ordered InAs0.75Sb0.25 (space group P3m1); GFN1-xTB (tight binding); mean atomic volume 29.7 Å³/atom
CsNaCdO2 (space group C2/m); HSE06; mean atomic volume 19.1 Å³/atom
Ru2C (space group Pnnm), constrained to the Co2C lattice; HSE06 (remark: without LO-TO splitting); highest phonon wavenumber at q = 0 (without LO–TO splitting) 985 cm-1
InGa2P3 (space group I-4m2), -1.2% biaxial strain in the (001) plane; PET-OMat-S (machine-learned potential); mean atomic volume 22.3 Å³/atom
ordered CoPSe0.5S0.5 (space group P21); r²SCAN+rVV10; mixing enthalpy with respect to P213 CoPSe and P213 CoPS 14.81 meV atom⁻¹
HfNbVN3 (space group P312); PET-OMat-S (machine-learned potential); bulk elastic modulus 268 GPa
Ca3Y (space group Pm-3m); HSE06; DOS near EF (about ±0.2 eV) 0.782 states/eV per atom; average band velocity magnitude at EF 5.367 10⁵ m/s
ordered Ga0.25Al0.75As0.5P0.25Sb0.25 (space group Pm); MACE-MPA-0 (machine-learned potential); ΔEf -0.37 eV per atom
ordered Mg0.4Zn0.6O (space group R3m); MACE-MPA-0 (machine-learned potential); Hill-averaged shear modulus GH 44.73 GPa; modulus of elasticity (Hill average) 119.8 GPa; C11 204.2 GPa; C12 94.10 GPa; C13 76.75 GPa; C33 209.5 GPa
PbSi3O8 (space group P2/m); PET-OMat-S (machine-learned potential); Tr(κL)/3 at room temperature 13.74 W m-1 K-1; orientation-averaged phonon thermal conductivity at room temperature for isotopically pure material 13.80 W m-1 K-1
ordered Mg0.5Hg0.5Se0.5Te0.5 (space group R3m); BEEF-vdW; mean atomic volume 32.6 Å³/atom
In2Al4P3Sb3 (space group P3m1); TPSS; electron effective mass 0.10 m₀
ordered Sn0.125Ge0.125Si0.75 (space group Pmm2), at a pressure of 3 GPa; ωB97X; theoretical minimum vertical band gap 5.183 eV
LaRh2B2C (space group I4/mmm); vdW-DF; DOS near EF (about ±0.2 eV) 0.355 states/eV per atom
MgCd4Te5 (space group I-4m2), -1% biaxial strain in the (001) plane; r²SCANh; theoretical minimum vertical band gap 1.970 eV; E(ε) − E(0) 0.902 meV atom⁻¹; mean in-plane stress σ∥ (positive = tensile) -0.418 GPa
Zr6RuAlC4 (space group P-6m2); PBEsol; min. optical phonon freq. at Γ (imag. as negative) 49.24 cm-1; basal-plane ρe-ph at room temperature 38.24 micro-ohm cm; phonon resistivity ρph parallel to c at room temperature 102.1 micro-ohm cm; λ 0.754; electronic mean free path ℓ at room temperature 5.729 nm
LaAgAuSi2 (space group F222); LDA; theoretical VBM–CBM gap 0.00 eV
half-Heusler TaPtGa, uniaxial [110] strain of +1%; PBEsol; theoretical VBM–CBM gap 0.96 eV
Mo2Pt3Ni (space group P-6m2); r2SCAN; bulk elastic modulus 265 GPa
In2TiF6 (space group C2/m); PBEsol; static dielectric constant ε0 27.7
Y2NiAg (space group Amm2); r²SCAN-L; DOS near EF (about ±0.2 eV) 0.691 states/eV per atom; average band velocity magnitude at EF 3.851 10⁵ m/s
ordered Sc0.25In0.25Al0.5N (space group P2/m), (001) in-plane biaxial strain of -1%; PBEsol; E(ε) − E(0) 3.590 meV atom⁻¹; mean in-plane stress σ∥ (positive = tensile) -5.516 GPa
Na2LiInBr4Cl2 (space group P1); r2SCAN; average distance from Cl to its 4 nearest neighbors 2.675 Å
B2AsSb (space group R3m); PET-OMAD-S (machine-learned potential); ΔEf 0.23 eV per atom